Computed values

Formula	Space group	System	Theory	Remark	Result
magnesia (MgO)	-	Pd_Mg defect, total magnetic moment 2 μB for q = 0 and 1 μB for q = -1	HISS	from an extrapolated curve; such barriers missed their lab check, and real ones can be far lower	classical barrier for electron capture at charge state 0 (configuration-coordinate diagram) 0.38 eV
In-Ga-Zn oxide (amorphous, 3:1:2 metal atomic ratio)	-	Zn atom (neighbours O at 1.95, 1.96 and 2.03 Å; H at 1.63 Å; nearest metal Ga at 2.90 Å; 1.63 Å from the defect) at an O vacancy holding one H (charge -1; as H on metal; the missing O was bonded to 1 In and 2 Zn; nearest metals Zn at 1.8 Å, Zn at 2.0 Å, In at 2.1 Å, In at 3.3 Å and Ga at 3.4 Å)	r2SCAN	such values missed their lab check; a learned potential made the glass; it may ionize in a larger cell; metals trap two of the electrons, and in HSE06 such forms are almost never as stable as charge +1	⁶⁷Zn NMR quadrupolar coupling parameter C_Q 9.1 MHz; electric field gradient asymmetry parameter 0.59
inward diffusion of F at the Cu(111) surface	-	the most weakly bound atom of an adsorbed layer of 5.9 F atoms/nm² (3 per cell), with the others left on the surface, from its most stable site on the surface to that up to 2.15 Å deep	RPBE on rescaled rev-vdW-DF2 geometries	not checked against measurements; a lower route may have been missed; the saddle leads to a state with another adatom moved	overall energy barrier without zero-point correction 2.31 eV
amorphous InGaZnO4 with 6.9 OH per nm²	-	band of the Ga-O stretch of OH bonded to Ga and In (one mode per cell) at the reacting site before the step O-GaMe2* + H2O → O-GaMe(OH)* + CH4 (earlier: GaMe3 binds at O-H and loses Me as CH4), 1.2 nm² cell	r2SCAN+rVV10	one small patch, and a learned potential made the glass	bond length averaged over the stretching bonds 1.898 angstrom; longitudinal Cartesian force constant between the bonded atoms 10.0 eV/Å²
ferroelectric orthorhombic hafnium dioxide	-	Sc_Hf–Si_Hf, C1 geometry, q = -2	HSE06 at r2SCAN's lattice	-	average distance between the defect Si atom and 3 neighboring O atoms 1.681 angstrom
pristine AlAs(110)	-	reaction SbH3(g) → SbH2* + H* (dissociative adsorption; SbH2 goes to the Al atom and H to the As atom) at two bonded surface atoms (bare Al and bare As), lateral cell size 1.36 nm²	HSE06-D3(BJ)//r2SCAN+rVV10	not checked against measurements	pre-reaction adsorption energy (negative = energetically favorable) -1.01 eV; E(product) − E(separated reactants) -0.62 eV; ΔE_rxn relative to the separated reactants, best site found -1.36 eV
amorphous In-Ga-Zn oxide (In:Ga:Zn = 5:1:3)	-	O atom (bonded to 2 In and 2 Zn; to 2 In and 1 Zn without the defect; 2.53 Å from the defect) at an O vacancy holding one H (charge -1; as H on metal; the missing O was bonded to 2 In and 2 Zn; nearest metals In at 1.7 Å, In at 2.0 Å, Zn at 2.3 Å, Zn at 2.9 Å and Ga at 3.6 Å)	LAK on r2SCAN geometries	such values missed their lab check; a learned potential made the glass; it may ionize in a larger cell; metals trap two of the electrons, and in HSE06 such forms are almost never as stable as charge +1	electric quadrupole coupling constant C_Q of the O-17 nucleus 2.41 MHz
single W atom adsorbed on the Ag(111) surface at a biaxial tensile strain of 1.5%	-	-	RPBE	the same calculation in r2SCAN+rVV10 missed its lab check on metal adatoms	E_b of the adatom relative to the free atom (negative = bound) -1.884 eV
zinc(II) oxide (ZnO)	-	Pd_Zn defect, charge +1, spin 3/2, about C3v symmetry, nucleus: O with 4 Zn at 1.95 to 1.98 Å, 4.99 Å from the atom with the most spin, mean of 6 alike	HSE06	-	¹⁷O hyperfine coupling (A_xx + A_yy + A_zz)/3 -0.76 MHz; electron–nuclear dipolar coupling constant T for ¹⁷O (A∥ = A_iso + 2T) -0.53 MHz; quadrupolar coupling constant χ of oxygen-17 -0.27 MHz; asymmetry parameter η 0.28; net spin within the atom's Voronoi cell 0.008 electrons; p-projected spin magnetization within the atom's PAW sphere 0.007 electrons
gaseous SnH(NH2)3	-	name: triamidohydridotin	binary-encounter-Bethe (BEB) theory on Hartree-Fock orbitals with an ωB97M-V threshold	this method missed its lab check	maximum total EI cross section 11.7 Å²
amorphous SiO2 with a surface OH density of 4.1 nm⁻²	-	reaction O-H* + O-Sn(OH)3* → (O)2Sn(OH)2* + H2O (condensation; following O-H* + SnCl4 → O-SnCl3* + HCl and then O-SnCl3* + H2O → O-SnCl2(OH)* + HCl and then O-SnCl2(OH)* + H2O → O-SnCl(OH)2* + HCl and then O-SnCl(OH)2* + H2O → O-Sn(OH)3* + HCl; the grafted Sn is bonded to one O and one OH of the surface), lateral cell size 1.45 nm²	r2SCAN+rVV10	not checked against measurements; one patch of a glass that a learned potential made	E_a 0.34 eV; activation barrier for the reverse reaction, starting from the adsorbed products 0.68 eV; largest energy rise from any state to any later state along the reaction coordinate, including product desorption 0.92 eV
hydrogen-passivated Si(100)-2×1 surface with one hydrogen atom on each dimer atom	-	etch step (*Si)2(*SiH)Si• + CH3Cl(g) → (*Si)2(*SiH)SiCl + CH3(g) (the dangling bond taking Cl from CH3Cl), 1.18 nm² slab model	transition-state theory on RPBE//r2SCAN+rVV10	r2SCAN+rVV10 missed its lab check on barriers; semilocal DFT tends to lower or remove radicals' barriers	log10(r/s⁻¹) for barrier crossing per vacant site from the gas at 1 Torr and 25 °C -2.6; log10(r/s⁻¹) for barrier crossing per vacant site from the gas at 1 Torr and 250 °C 0.2; log10(r/s⁻¹) for barrier crossing per vacant site from the gas at 1 Torr and 600 °C 1.8
amorphous In-Ga mixed oxide with a molar In-to-Ga ratio of 1:1	-	H atom (of a hydroxyl; nearest O at 0.972 and 2.14 Å; its O has In at 2.12 Å (which has 6 O), In at 2.12 Å (5 O), In at 2.64 Å (6 O); H at 1.87 Å) at two interstitial H from a split H2 (charge 0; as one H on metal and a hydroxyl; the metals nearest to either H are In at 1.8 Å, Ga at 2.3 Å, In at 2.7 Å, In at 2.7 Å and In at 2.8 Å)	LAK on r2SCAN geometries	such values missed their lab check, which had only other elements; a learned potential made the glass	²H quadrupole coupling C_Q (eQV_zz/h) 0.274 MHz; electric field gradient asymmetry parameter 0.07
hydrogen-terminated diamond(111) with one H per top C atom	-	surface C atom (bonded to 3 C, and to Hf of the adsorbate; 0.1 Å above the adsorbate-free surface's top heavy atom) beside the adsorbed product of the step C-H* + Hf(NMe2)4 → C-Hf(NMe2)3* + HNMe2, adsorption density 1.14 nm⁻²	r2SCAN+rVV10	the product may have lower forms	C–C bond length 1.55 angstrom; bond length between surface C and adsorbate Hf 2.47 angstrom
SbCl3(py) → SbCl3 + py in the gas phase	-	py: pyridine	r2SCAN-D4//ωB97X-D3(BJ)	not checked against measurements	bond strength (BDE, 0 K) 0.53 eV
rutile titania	P4_2/mnm, No. 136	Hg_Ti defect, total magnetic moment 1 μB for q = +1 and 0 μB for q = 0	DD-r2SCAN	one charge is never the lowest (negative U); depends on the cell's size	donor level (0/+) above E_v 0.93 eV; donor level (0/+) below E_c 2.55 eV
the second transition state in the aqueous oxidation of the Si-H bond of Si(SiH3)2(OH)-H (a cluster model of silicon) by H2O2 with HCl	-	3 further explicit waters, etchant at 1 mol/L, its parts already together, multistep oxidation; at this point: H transfer	ωB97M-V/SMD//B3LYP-D4	-	Wiberg bond order (WBO) of the silicon–hydrogen bond to the leaving group 0.93; intrinsic atomic orbital partial charge on the central silicon atom 0.59 e; partial charge on the leaving hydrogen from intrinsic atomic orbital analysis -0.13 e
the gas-phase protolysis Ta(CH3)3Cl2 + HCOOH → Ta(HCOO)(CH3)3Cl + HCl	-	-	transition-state theory with Eckart tunneling on PW6B95-D3(BJ)//ωB97X-D3(BJ)	the same calculation in ωB97M-V missed its lab check on rates	log10 of the high-pressure-limit rate constant (cm³ molecule⁻¹ s⁻¹) at 100 °C -16.3; log10 of the high-pressure-limit rate constant (cm³ molecule⁻¹ s⁻¹) at 200 °C -16.0; log10 of the high-pressure-limit rate constant (cm³ molecule⁻¹ s⁻¹) at 300 °C -15.8; log10 of the high-pressure-limit rate constant (cm³ molecule⁻¹ s⁻¹) at 400 °C -15.6
RuCl2(CO)3(ad) → RuCl(CO)3(ad) + Cl(ad) on RuSi(110) (CsCl prototype, Ru/Si-terminated) with Ru precoverage 16.5 nm⁻²	-	lateral cell area: 0.97 nm²	rev-vdW-DF2	this method missed its lab check on clean surfaces' barriers; the program warned about an electronic state; an adsorbed state may be short-lived; it may split as it lands; no saddle, as the path falls straight to the products; further bonds break past the saddle; the top lies below the separated reactants or products	barrier along the proposed path, relative to the adsorbed reactant -0.04 eV
the aqueous cleavage of the Si-O bond of Si(OH)3-OH by OH⁻	-	4 further explicit waters, etchant at 1 mol/L, associative path	ωB97M-V/SMD//B3LYP-D4	this method missed its lab check	effective activation Gibbs energy at 25 °C (maximum rise above the lowest preceding minimum, reactants included) 49.4 kJ/mol; base-10 logarithm of the per-bond Eyring rate in s⁻¹ at 25 °C and an etchant concentration of 1 mol L⁻¹ 4.1; log10 of the dilute-limit bimolecular TST rate constant per bond in M⁻¹ s⁻¹ at 25 °C 6.0
the reaction SiIOC(CH3)(CHC(CH3)(O))* → SiOC(CH3)(CHC(CH3)(O))* + I* on Co/Si-terminated CoSi2(110)	-	-	RPBE//rev-vdW-DF2	DFT didn't follow the whole path	activation barrier relative to the adsorbed reactant 0.38 eV
clean TiN(100) surface	-	C atom (bonded to H and 2 C; one of 3 alike) of intact adsorbed Pt(MeCp)Me3, adsorption density 0.86 nm⁻²	PBEsol ΔSCF on r2SCAN+rVV10 geometries	not checked against measurements; partly dissociated, with a bond stretched by over 18%	core-level C 1s binding-energy shift (relative to C bonded to H, 2 C and Pt in gaseous Pt(MeCp)Me3, a mean over 3 such atoms, after adding the adsorbate-free surface's work function) -2.82 eV
surface step Ni(PF3)(ads) → Ni(ads) + PF3(ads) on Ni2Al3(10-11) with Al termination	-	-	optB88-vdW//rev-vdW-DF2	the same calculation in rev-vdW-DF2 missed its lab check; the barrier may be too low, as DFT didn't follow the whole path; an earlier saddle may be higher	activation barrier relative to the adsorbed reactant 0.90 eV
Si0.5Ge0.5(100), with OH on each dimer's Si and H on its Ge, on alternate sides of the row	-	O atom (in C5H2F6O2; bonded to H and C; donating an H bond to O) of reacted hexafluoroacetylacetone (enol) (inserted into a surface Ge-Si bond), coverage 0.82 per nm²	HSE06 ΔSCF on r2SCAN+rVV10 geometries	not checked against measurements; one random arrangement of the alloy; other products may be lower	O 1s core-level shift (CLS) vs. O bonded to H and C in gas-phase Hhfac -2.63 eV
first transition state in the aqueous cleavage of the Ge-Si bond of GeH(SiH3)2-SiH3 (a cluster model of SiGe) by F⁻ with NH4⁺	-	3 further explicit waters, etchant at 1 mol/L, its parts already together, direct path with no adduct; at this point: Ge-F forms, Ge-O forms and Ge-Si breaks	ωB97M-V/SMD//B3LYP-D4	-	intrinsic atomic orbital partial charge on the central germanium atom 0.50 e; partial charge on the leaving silicon from intrinsic atomic orbital analysis -0.27 e
the gas-phase abstraction Rh(EtCp)(CO)2 + OH → Rh(cyclo[C(CH2CH2)CHCHCHCH])(CO)2 + H2O	-	-	r2SCAN-D4//ωB97X-D3(BJ)	the same calculation in ωB97M-V missed its lab check on activation energies	Δ‡H at 298 K (doublet PES, referenced to separated reactants) -33.1 kJ/mol
In-Ga-Zn oxide (amorphous, 1:3:2 metal atomic ratio)	-	H on metal at an O vacancy holding one H (charge -1; with two electrons trapped on metals)	LAK on r2SCAN geometries	such values missed their lab check, which had only other elements; a learned potential made the glass; some sites may ionize in a larger cell; some sites aren't minima in HSE06; some sites include a lasting rearrangement of the glass; most sites are probably less stable than at charge +1	mean ²H abs(C_Q), 3 sites bonded to 1 In and 1 Ga 0.064 MHz; mean ²H abs(C_Q), 3 sites bonded to 1 In and 1 Zn 0.050 MHz
interstitial O near the interface of SiO2 on 4H-SiC(11-20)	-	1.7 Å into the 4H-SiC from interface 2, bonded to 3 Si at charge +2, bonded to 1 C + 1 Si at charge -2	TASK	one site in one model; a metastable level in HSE06; includes a wider rearrangement of the stack; the defect moves or rebonds away from this site; not converged with the cell's size; the same calculation in HSE06 missed its lab check	ε(+2/+1) − E_VBM, 4H-SiC 1.28 eV
O penetration into CoAl(110) (Al/Co termination)	-	initial state: most stable subsurface site down to 2.15 Å, final state: most stable site 2.15–4.3 Å deep, moving atom: the most weakly adsorbed of 7 O per cell (10.3 nm⁻²), others remain adsorbed	rev-vdW-DF2	not checked against measurements; metastable, as a structure with another adatom moved lies lower; not the effective barrier, as the route passes a lower minimum that would trap the atom	energy of the saddle point relative to the starting site, without zero-point energy 1.33 eV
beta-Si3N4	P63/m	Mg on Si's site next to Si on N's site, on the N site with 3 Si neighbours at a mean 1.73 Å, net spin 1 μB at charge 0 and 0 μB at charge -1, in a metastable form at charge 0	HSE06	it has rearranged away from the named sites	acceptor level (-/0) above E_v 3.50 eV; acceptor level (-/0) below E_c 2.26 eV
amorphous In-Zn mixed oxide with a molar In-to-Zn ratio of 1:5	-	Zn atom (bonded to 4 O; 3.09 Å from the defect) at an O vacancy holding two H (charge 0; as two H on metals; the missing O was bonded to 4 Zn; nearest metals Zn at 1.7 Å, Zn at 2.0 Å, Zn at 2.1 Å, Zn at 2.6 Å and In at 3.1 Å)	LAK on r2SCAN geometries	such values missed their lab check; a learned potential made the glass	⁶⁷Zn NMR quadrupolar coupling parameter C_Q 18.4 MHz
the reaction Ru(PhEt)* → Ru(cyclo[C(CH2CH2)CHCHCHCHCH])* + H* on Ru(10-15) precovered with 13.3 O per nm²	-	1.35 nm² cell, PhEt: ethylbenzene	harmonic transition-state theory on r2SCAN+rVV10//rev-vdW-DF2	the same calculation in rev-vdW-DF2 missed its lab check on clean surfaces' barriers; the layer rearranges into a higher form than its reference, and a lower one may exist; the surface itself rearranges; the search may have missed a lower arrangement of the layer	common logarithm of the rate constant of the back reaction in s⁻¹ per site, at 300 °C and unit coverages 5.2